Compound, Symmetry, Case, Functional, Remark, Result
MgZnSe2, P-4m2, "Re on Zn's site, an ordered alloy", r²SCAN+rVV10 with HSE06 band edges + a polaron self-interaction correction, such peaks were too low in GaN, luminescence peak if a centre of charge 0 captures a hole radiatively 1.63 eV
hafnon (hafnium silicate), -, gold-on-silicon substitution, r²SCAN with HSE06 band edges, such peaks were too low in GaN, luminescence peak if a centre of charge -2 captures a hole radiatively 2.70 eV
B-niobium(V) oxide, -, rhenium-on-niobium substitution, r²SCAN with HSE06 band edges, such peaks were too low in GaN, luminescence peak if a centre of charge +1 captures a hole radiatively 1.88 eV
orthorhombic antimony triselenide, Pnma, chromium at an interstitial site, r²SCAN+rVV10 with HSE06 band edges, a lower state may be missing; such peaks were too low in GaN, luminescence peak if a centre of charge +2 captures a hole radiatively 0.43 eV
Ge4Se3S, P-1, "tin-on-selenium substitution, chemically ordered alloy, 2i site, 3 Ge neighbors, mean bond length 2.57 Å", r²SCAN+rVV10 with HSE06 band edges, a charge may not be stable; a lower state may be missing; such peaks were too low in GaN, luminescence peak if a centre of charge -1 captures a hole radiatively 0.57 eV
Si2CN4 (silicon carbodiimide nitride), Aea2, boron at an interstitial site, r²SCAN with HSE06 band edges, a lower state may be missing; a charge may not be stable; such peaks were too low in GaN, luminescence peak if a centre of charge 0 captures a hole radiatively 1.14 eV
ferroelectric lithium tantalate, R3c, copper at an interstitial site, r²SCAN with HSE06 band edges, a lower state may be missing; the guest may have taken a host atom's site; such peaks were too low in GaN, luminescence peak if a centre of charge +1 captures a hole radiatively 1.72 eV
cubic lanthana, Ia-3, nitrogen-on-oxygen substitution, r²SCAN with HSE06 band edges, such peaks were too low in GaN; this method missed its lab check on levels, luminescence peak if a centre of charge 0 captures an electron radiatively 1.82 eV
wurtzite beryllium oxide, -, iron at an interstitial site, r²SCAN with HSE06 band edges, a lower state may be missing; the guest may have taken a host atom's site; such peaks were too low in GaN, luminescence peak if a centre of charge +2 captures an electron radiatively 4.19 eV
GaAl3P4, P-43m, "Fe on Al's site, an ordered alloy", r²SCAN with HSE06 band edges, such peaks were too low in GaN; this method missed its lab check on levels, luminescence peak if a centre of charge -1 captures a hole radiatively 1.26 eV
MgZn7Se8, F-43m, "interstitial Mo, an ordered alloy", r²SCAN with HSE06 band edges, a lower state may be missing; such peaks were too low in GaN, luminescence peak if a centre of charge +1 captures a hole radiatively 1.09 eV
2H-MoTe2, P63/mmc, Cd on Mo's site, r²SCAN+rVV10 with HSE06 band edges, such peaks were too low in GaN, luminescence peak if a centre of charge -1 captures a hole radiatively 0.53 eV
ZrSiO4 (zirconium silicate), I41/amd, manganese-on-silicon substitution, r²SCAN with HSE06 band edges, such peaks were too low in GaN; this method missed its lab check on levels, luminescence peak if a centre of charge -1 captures a hole radiatively 2.07 eV
rhombohedral LAO, R-3c, carbon at an interstitial site, r²SCAN with HSE06 band edges, a lower state may be missing; a charge may not be stable; such peaks were too low in GaN, luminescence peak if a centre of charge +3 captures an electron radiatively 1.06 eV
Zn2SnO4, P4122, "Se on O's site, on the 8d site with 3 Zn + 1 Sn neighbours at a mean 2.04 Å", r²SCAN with HSE06 band edges, such peaks were too low in GaN, luminescence peak if a centre of charge +1 captures an electron radiatively 1.15 eV
BiSbTe3, P2/m, "Ga on Sb's site, an ordered alloy", r²SCAN+rVV10 with HSE06 band edges, an unsure finite-size correction; a lower state may be missing; such peaks were too low in GaN; this method missed its lab check on levels, luminescence peak if a centre of charge -2 captures a hole radiatively 0.25 eV
Al4Sb3As, P-43m, "vanadium-on-aluminum substitution, alloy with an ordered atomic arrangement", r²SCAN+rVV10 with HSE06 band edges, such peaks were too low in GaN; this method missed its lab check on levels, luminescence peak if a centre of charge -1 captures a hole radiatively 0.98 eV
MgZn3Se4, P-43m, "copper-on-magnesium substitution, alloy with an ordered atomic arrangement", r²SCAN with HSE06 band edges, such peaks were too low in GaN; this method missed its lab check on levels, luminescence peak if a centre of charge 0 captures an electron radiatively 1.41 eV
luzonite-type Ga3AlAs4, -, "bismuth-on-aluminum substitution, alloy with an ordered atomic arrangement", r²SCAN with HSE06 band edges, such peaks were too low in GaN, luminescence peak if a centre of charge 0 captures a hole radiatively 0.81 eV
Ga7AlAs8, F-43m, "carbon-on-aluminum substitution, alloy with an ordered atomic arrangement", r²SCAN with HSE06 band edges, a charge may not be stable; such peaks were too low in GaN; this method missed its lab check on levels, luminescence peak if a centre of charge 0 captures a hole radiatively 0.91 eV
Zn4SeS3, P-43m, "Ti on Zn's site, an ordered alloy", r²SCAN with HSE06 band edges, such peaks were too low in GaN; this method missed its lab check on levels, luminescence peak if a centre of charge 0 captures a hole radiatively 1.43 eV
GaAl7N8, Cm, "silver at an interstitial site, alloy with an ordered atomic arrangement", r²SCAN with HSE06 band edges, a lower state may be missing; an unsure finite-size correction; such peaks were too low in GaN, luminescence peak if a centre of charge +2 captures an electron radiatively 4.00 eV
rhombohedral molybdenum disulphide, -, carbon at an interstitial site, r²SCAN+rVV10 with HSE06 band edges, a lower state may be missing; such peaks were too low in GaN, luminescence peak if a centre of charge 0 captures an electron radiatively 0.78 eV
ScAl7N8, Cm, "palladium at an interstitial site, alloy with an ordered atomic arrangement", r²SCAN with HSE06 band edges, a lower state may be missing; not converged with the cell's size; such peaks were too low in GaN, luminescence peak if a centre of charge +1 captures an electron radiatively 2.78 eV